* hydroxylated monoclinic HfO2(-111), with 2.3 terminal OH and 2.3 bridging OH per nm², Hf atom (bonded to 4 O, and to 2 O of the surface) of intact adsorbed Hf(OMe)4, coverage 0.76 per nm²: PBEsol ΔSCF on r²SCAN+rVV10 geometries (remark: its lab check passed, but had no case like this; its calibration, in a metal, may not carry over; a bond of the surface opens; less sure for a transition metal in a compound) Hf 4f7/2 core-level binding energy (CLBE, from the surface's pre-adsorption vacuum level, aligned to one measured peak) 21.06 eV